Compound	Space group	System	Theory	Remark	Result
InMe3 adsorbed on Ge(100)-(2×1), with one H on each dimer atom	-	coverage 0.78 per nm², reacted: split into InC2H6 (on Ge) and CH3 (on Ge), 1 In-C bond opened	RPBE-D3//r2SCAN+rVV10	not checked against measurements; other products may be lower	reactive adsorption energy from the gas (negative if exothermic) -0.80 eV
tetragonal (P4mm) BaTiO₃(001) sandwiched between short-circuited Ir(001) electrodes	-	17 cation planes thick, ending in TiO2, fcc Ir strained to fit the film, abrupt single-domain model	r2SCAN+rVV10	not checked against measurements	minimum in-plane principal strain applied to the electrode to match the film (positive for tension) 3.1 %; maximum in-plane principal strain applied to the electrode to match the film (positive for tension) 3.1 %
Mo monomer on Cu(100) with a quarter of the first-layer atoms replaced by Ge	-	-	transition-state theory on PBEsol with r2SCAN+rVV10's prefactor	not checked against measurements; the adatom is metastable, as it's lower once it enters or rearranges the surface; the added element's arrangement is assumed; the prefactor is assumed, and may be tenfold off	exchange rate per path with a surface atom at 25 °C 7.5e+07 s⁻¹; exchange rate per path with a surface atom at 100 °C 6.4e+08 s⁻¹; exchange rate per path with a surface atom at 250 °C 7.3e+09 s⁻¹; exchange rate per path with a surface atom at 400 °C 2.8e+10 s⁻¹
amorphous phase of InGaZnO₄ (270 K/ps quench)	-	O atom (bonded to 2 In and 1 Ga at 1.82 to 2.09 Å), defect-free, melt-quenched sample 8	r2SCAN with semicore states	such values missed their lab check; a learned potential made the glass	¹⁷O C_Q 5.71 MHz
decomposition of surface-bound HCOOH to surface-bound CHOH and O on Mo(110) with 7.1 coadsorbed F atoms per nm²	-	1.12 nm² surface supercell	harmonic transition-state theory on r2SCAN+rVV10//rev-vdW-DF2	the same calculation in rev-vdW-DF2 missed its lab check on clean surfaces' barriers; the layer rearranges into a higher form than its reference, and a lower one may exist; the barrier may be too high, as the path starts above the reactants' lowest state	log10(kf/s⁻¹) at 200 °C 6.4; log10(kf/s⁻¹) at 300 °C 7.6; log10(kf/s⁻¹) at 400 °C 8.5; log10 of the reverse rate constant in s⁻¹ at 300 °C, per site at unit coverages 0.1
bare Ag(111) substrate	-	ordered monolayer of the thiol C10H5F17S (R-SH → RS* + ½ H2, R = 1H,1H,2H,2H-perfluorodecyl), 3.47 molecules/nm², 1 per cell	optB88-vdW on rev-vdW-DF2 geometries	this kind of calculation missed its lab check; without the metal adatoms that real thiolates bind; such changes were mostly too negative; noisy by about 0.05 eV	work function shift relative to the uncoated surface 1.06 eV
N substituting for O near the a-Al₂O₃/a-InGaZn₄O₇ interface	-	6.4 angstroms inside the InGaZn₄O₇ (amorphous) from interface 1	HSE06 hybrid DFT	one site in one model; includes a wider rearrangement of the stack; this method missed its lab check	(+3/+2) charge transition level above the VBM of amorphous InGaZn₄O₇ 1.21 eV
bimolecular surface reaction of WCl₅ and AlH₃Cl adsorbates to WHCl₅ and AlH₂Cl adsorbates on the (110) face of tungsten	-	-	harmonic transition-state theory on rev-vdW-DF2	this method missed its lab check on barriers; the barrier may be far too high, as the path may not begin at the reactant's lowest pose; only an estimate, as no saddle converged	log10 of the forward reaction rate per site in s⁻¹ at unit coverages and 200 °C -6.4; log10 of the forward reaction rate per site in s⁻¹ at unit coverages and 300 °C -3.2; log10 of the forward reaction rate per site in s⁻¹ at unit coverages and 400 °C -0.8
the gas-phase dissociation WCl5(NEtMe)⁻ → WCl4(NEtMe)⁻ + Cl	-	-	ωB97M-V//ωB97X-D3(BJ)	not checked against measurements; far from the other functionals	ΔE_diss(0 K) 2.91 eV
MgCp2 adsorbed on bare C54-TiSi2(001)	-	0.64 intact molecules per nm²	r2SCAN+rVV10	partly dissociated, with a bond stretched by over 18%; the thin slab distorts; the surface is metastable, as it has a lower form	adsorbate charge state from Bader charge analysis (net charge, electron gain negative) 0.03 e; adsorbate-induced work-function shift, Δφ -0.15 eV
the gas-phase reaction SnCpMe3 → SnCpMe2 + Me	-	-	CCSD(T)//PBE0-D3(BJ)	-	bond strength as the dissociation enthalpy at T = 298 K 286.4 kJ mol⁻¹
the gas-phase reaction SiCl2(PMe3) → SiCl2 + PMe3	-	-	CCSD(T)//PBE0-D3(BJ)	not checked against measurements	bond strength as the dissociation enthalpy at T = 298 K 100.0 kJ mol⁻¹
Ti at the Rh(111)/α-Al₂O₃(0001) coincidence interface with Al-terminated α-Al₂O₃	-	1 solute per 0.75 nm², 3:1 surface unit cell match, twist angle 30°, Al₂O₃ strain -2.2% and -2.2%	r2SCAN meta-GGA	this method missed its lab check; an idealized interface, with no sites tried inside the Al2O3; the cell's two interfaces act on each other across the thin layer; the host has moments that may be an artifact	ΔW_sep per solute atom (Rice-Wang), solute on the Rh fracture surface, negative for embrittlement -0.06 eV; areal change in interface separation energy caused by the solute, solute left on the Rh surface -0.01 J/m^2
the reaction O2* → 2 O* on Si-terminated IrSi(011) (axes b < a < c)	-	-	optB88-vdW//rev-vdW-DF2	the same calculation in rev-vdW-DF2 missed its lab check; it probably has a faster way to split; the top lies below the separated reactants or products	activation energy from the adsorbed reactant -0.01 eV; transition-state energy relative to the gas-phase reactant -2.36 eV
an isolated pair of neutral Kr and La atoms	-	lowest electronic state found, relative to the separate atoms	scalar-relativistic r2SCAN	not checked against measurements; r2SCAN's free La atom has a configuration that isn't the lowest in CCSD(T)	interaction energy ΔE_int at 3 Å 0.187 eV; interaction energy ΔE_int at 3.25 Å 0.058 eV; interaction energy ΔE_int at 3.5 Å 0.014 eV
SiClF₃ on Ni-terminated delta-Ni₂Si(100) (axes b < a < c)	-	-	optB88-vdW//rev-vdW-DF2	the same calculation in rev-vdW-DF2 missed its lab check	binding energy to the surface (negative if bound) -0.55 eV; formation energy relative to HF(g), SiH₄(g), HCl(g) and H₂(g) -5.37 eV
atomic H adsorbed on Al-terminated θ-CuAl2(001) precovered with 8.2 CH3 per nm²	-	1.46 nm² surface supercell	r2SCAN+rVV10//rev-vdW-DF2	the same calculation in rev-vdW-DF2 missed its lab check on clean surfaces	formation energy relative to H₂(g) -0.15 eV; weakening of adsorption relative to the clean surface (positive if weaker) -0.08 eV
a-Si₃N₄ with 4.3 NH₂/nm² and 4.3 NH/nm²	-	dimethylbis(methylcyclopentadienyl)hafnium adsorbed on a full inhibitor layer of acetylacetone (enol) (bound by Hacac + NH2* → C5H7O2* + NH3; 3.4 per nm²), less one molecule per cell,, 1.16 nm² surface unit cell	r2SCAN+rVV10	not checked against measurements; one patch of a glass that a learned potential made; the slab has a lower form	molecular adsorption energy (negative if bound) -0.90 eV
gaseous CBr⁻	-	triplet, anion of: bromomethylidyne radical	PBE0-D3(BJ)//ωB97X-D3(BJ)	the singlet is spin-contaminated, so the true gap is probably about twice this	E(singlet) − E(triplet) 0.35 eV
cubic rhodium aluminide (RhAl)	Pm-3m, #221	Ti_Al defect	r2SCAN meta-GGA	-	point-defect relaxation volume from a 216-site supercell calculation 3.5 Å^3; d_min(defect–Rh) 2.59 Å; QTAIM charge of the Ti defect atom 1.54 e
gas-phase silylation reaction SiH₂Cl₂ + SiHCl₃ → SiHCl₂SiCl₃ + H₂	-	-	transition-state theory with Eckart tunneling on r2SCAN-D4//ωB97X-D3(BJ)	not checked against measurements	log10 of the high-pressure-limit rate constant (cm³ molecule⁻¹ s⁻¹) at 100 °C -49.0; log10 of the high-pressure-limit rate constant (cm³ molecule⁻¹ s⁻¹) at 200 °C -41.7; log10 of the high-pressure-limit rate constant (cm³ molecule⁻¹ s⁻¹) at 300 °C -36.9; log10 of the high-pressure-limit rate constant (cm³ molecule⁻¹ s⁻¹) at 400 °C -33.5
SiO2 on the polar faces of 4H-SiC	-	O atom (bonded to 1 C at 1.45 Å and 1 Si at 1.68 Å with an angle of 120°; 4.1 Å from the defect's centre; 0.5 Å into the amorphous SiO2 from the interface at the C face (000-1) of 4H-SiC) at an O vacancy (charge -1; spin moment 1 μB; 1.7 Å into the amorphous SiO2 from the interface at the C face (000-1) of 4H-SiC) in a stack	PBEsol ΔSCF on HSE06 geometries	atoms' shifts narrowly missed their lab check; one small model of the interface	contribution of initial-state effects to the oxygen 1s XPS shift compared with the same atom without the defect -0.37 eV; final-state term of ΔEB(O 1s) relative to the same atom in the defect-free model 0.11 eV
orthorhombic disilicon dinitride oxide (Si₂ON₂)	Cmc2₁, #36	S_N defect	r2SCAN with HSE06 band edges	an unsure finite-size correction; a charge may not be stable; the host's gap may be too narrow; the carriers probably lie mostly on the host's atoms; this method missed its lab check	(2-/3-) CTL above the VBM 5.72 eV; (2-/3-) CTL below the CBM 0.89 eV
hexagonal indium monoarsenide (InAs)	P6₃mc, #186	γ-line for a rigid shift of 1/3[-1-123] on the (11-22) plane, slip between atomic layers separated by 1.38 Å	r2SCAN meta-GGA	not checked against measurements	unstable SFE with out-of-plane relaxation only 1407 mJ/m²; fractional slip displacement at the energy maximum, relaxed only along the plane normal 0.75; peak restoring shear stress from the GSFE curve, normal-only relaxation 11.95 GPa
transition state for S diffusion into Ni/Si-terminated NiSi(111)	-	axes b < a < c, 1.3 S atoms/nm², between its most stable site up to 2.15 Å deep and that 2.15 to 4.3 Å deep	rev-vdW-DF2	the saddle leads to a state with a displaced host atom	height of S relative to the top atomic plane of the clean surface -3.05 Å; distance from the sulfur atom to its nearest nickel neighbor 2.09 Å; distance from the sulfur atom to its nearest silicon neighbor 2.18 Å; Bader charge of the sulfur atom -1.17 e
isolated neutral Be–Zr diatomic system	-	state: lowest found, energy reference: free atoms	scalar-relativistic PBE0	not checked against measurements	interaction energy ΔE_int at 0.1 Å 10961.6 eV; interaction energy ΔE_int at 0.125 Å 7562.8 eV; interaction energy ΔE_int at 0.15 Å 5463.8 eV; interaction energy ΔE_int at 0.2 Å 3173.1 eV; interaction energy ΔE_int at 0.25 Å 2055.4 eV; interaction energy ΔE_int at 0.3 Å 1416.4 eV
gas-phase ligand exchange Si(CH3)3(N(CH3)2) + AlH3 → SiH(CH3)3 + AlH2(N(CH3)2)	-	-	ωB97M-V//ωB97X-D3(BJ)	not checked against measurements	enthalpy of reaction at 298 K -40.4 kJ mol⁻¹; ΔGr at 1 bar and 100 °C -42.9 kJ mol⁻¹; ΔGr at 1 bar and 200 °C -44.2 kJ mol⁻¹; ΔGr at 1 bar and 300 °C -45.5 kJ mol⁻¹; ΔGr at 1 bar and 400 °C -46.9 kJ mol⁻¹
hydroxylated α-Al2O3(0001), with 15.3 bridging OH per nm²	-	-	r2SCAN ΔSCF on r2SCAN+rVV10 geometries	its calibration, in a metal, may not carry over	Al 2p3/2 core ionization energy at an interior site around 4 Å deep (from the vacuum level, calibrated to one experimental peak) 77.52 eV
Al3Ti	I4/mmm	antisite disorder, D022 structure, long-range order parameter 0.00, where 1 is ordered and 0 random	DFT (PBEsol)	a cell changed shape, which a film might not allow	smallest nearest-neighbour separation between titanium atoms 2.72 Å; minimum Ti–Al nearest-neighbor distance 2.69 Å; smallest nearest-neighbour separation between aluminum atoms 2.69 Å
amorphous In-Zn-O with In:Zn = 1:1	-	O atom (bonded to 1 In and 3 Zn at 1.91 to 2.18 Å), defect-free, melt-quenched sample 3	HSE06 on r2SCAN geometries	such values missed their lab check; a learned potential made the glass	¹⁷O C_Q 1.88 MHz
the sublimation Ga2(C8H18As)2(Et)4(s) → Ga2(C8H18As)2(Et)4(g) (C8H18As has SMILES CC(C)(C)[As-]C(C)(C)C)	-	molecular crystal, space group P2/c, 2 formula units per primitive cell, hypothetical packing copied from the In analogue	rev-vdW-DF2	this method missed its lab check on differences between like compounds; probably too high, as the crystal has no thermal expansion or disorder	ΔS_sub(298 K, 1 bar) 254 J/(mol K)
amorphous mixed oxide of indium, gallium and zinc in the atomic proportions 2:1:1	-	Zn atom (neighbours O at 1.98, 2.00 and 2.01 Å; H at 1.64 Å; nearest metal Zn at 2.96 Å; 1.64 Å from the defect) at interstitial H (charge -1; as H on metal; nearest metals Zn at 1.6 Å, In at 2.0 Å, In at 2.4 Å, Zn at 2.8 Å and Ga at 3.7 Å)	r2SCAN meta-GGA	such values missed their lab check; a learned potential made the glass; usually not the lowest form at this charge; includes a lasting rearrangement of the glass	nuclear quadrupole coupling constant C_Q of ⁶⁷Zn 12.7 MHz; EFG asymmetry parameter η 0.28